DFT results

Within rSCAN, triclinic B₅P₂AsBiSb (No. 1) (remark: doubtful: it includes the strain energy of another functional's geometry) is found to have a B₅P₂AsSb₂–B₅P₂AsBi₂ mixing energy (P1 endmembers as reference) of 0.417 meV per atom.